[r2SCAN] Sc6Ga2O (Fm-3m), neutral Ga-on-Sc antisite, 36-atom cell: density of electronic states g(E) within roughly 0.4 eV on either side of the Fermi level = 0.922 states/eV per atom
[MS0] PdPt3LaB (P-31m), neutral platinum-on-boron antisite (Pt_B), simulation box of 36 atoms: density of electronic states g(E) within roughly 0.4 eV on either side of the Fermi level = 0.411 states/eV per atom